Simulation summary

RPBE gives SiC in F-43m (in biaxial tension in (100), equal strains in the plane, free along its normal) a mean in-plane Cauchy stress at a biaxial strain of 24% of 47.8 GPa, a mean in-plane Cauchy stress at a biaxial strain of 26% of 48.5 GPa, a mean in-plane Cauchy stress at a biaxial strain of 28% of 48.7 GPa, a mean in-plane Cauchy stress at a biaxial strain of 29% of 47.9 GPa and a mean in-plane Cauchy stress at a biaxial strain of 30% of 43.5 GPa.
r2SCAN gives ZnO in P63mc (wurtzite structure, in biaxial tension in (11-20), equal strains in the plane, free along its normal) a mean in-plane Cauchy stress at a biaxial strain of 12% of 23.7 GPa, a mean in-plane Cauchy stress at a biaxial strain of 13% of 24.7 GPa, a mean in-plane Cauchy stress at a biaxial strain of 13.5% of 25.0 GPa, a mean in-plane Cauchy stress at a biaxial strain of 14% of 24.7 GPa, a mean in-plane Cauchy stress at a biaxial strain of 14.2% of 23.6 GPa and a mean in-plane Cauchy stress at a biaxial strain of 14.5% of 23.4 GPa.